Calculated properties

With rVV10, we obtain for the (0001) surface of Pt2Te (space group P63/mmc) (13.0 Å film) a density of states N(E) averaged over approximately EF ± 0.2 eV of 0.428 states/eV per atom.
Calculations on the (100) surface of YPt2Cu2 (space group I4/mmm) (7.5 Å film) with r²SCAN+SOC yield a density of states N(E) averaged over approximately EF ± 0.2 eV of 0.336 states/eV per atom.
Calculations on CaNi2In2 (space group C2/m, no. 12) with rev-vdW-DF2 yield a density of states N(E) averaged over approximately EF ± 0.2 eV of 0.638 states/eV per atom.
With r2SCAN, we obtain for the (10-11) facet of Nb3W2Mo2 (space group R-3m, no. 166) (11.5 Å film) a density of states N(E) averaged over approximately EF ± 0.2 eV of 0.813 states/eV per atom.
With HSE06, we obtain for the (110) surface of MgRuCoSi (space group F-43m) (6.2 Å film) a density of states N(E) averaged over approximately EF ± 0.2 eV of 0.353 states/eV per atom.
Calculations on SrMgZn2Si2 (space group P-3m1) with HSE06 yield a density of states N(E) averaged over approximately EF ± 0.2 eV of 0.084 states/eV per atom.
With r²SCAN+D3(BJ)-ATM, we obtain for the (1 0 1) facet of Y3ScAg2 (space group P4/mmm, no. 123) (13.6 Å film) a density of states N(E) averaged over approximately EF ± 0.2 eV of 1.037 states/eV per atom.
Calculations on the (1 0 0) facet of Rh3CuGa4 (space group I4/mmm, no. 139) (6.0 Å film) with PBEsol yield a density of states N(E) averaged over approximately EF ± 0.2 eV of 0.522 states/eV per atom.
With HSE06, we obtain for the (11-20) facet of SrNiGe2 (space group R-3m, no. 166) (4.0 Å film) a density of states N(E) averaged over approximately EF ± 0.2 eV of 0.316 states/eV per atom.
Calculations on the (1 0 1) facet of TaW4Mo5 (space group P4/mmm, no. 123) (12.4 Å film) with LDA (remark: doubtful) yield a density of states N(E) averaged over approximately EF ± 0.2 eV of 0.697 states/eV per atom.
With HSE06, we obtain for a (110) thin film of CaNbRh2 (about 9 Å thick (on the ordered crystal's own axes)) a density of states N(E) averaged over approximately EF ± 0.2 eV of 0.550 states/eV per atom.
With r²SCAN+SOC, we obtain for the (100) surface of IrIn (space group C2/m) (12.0 Å film) a density of states N(E) averaged over approximately EF ± 0.2 eV of 0.606 states/eV per atom.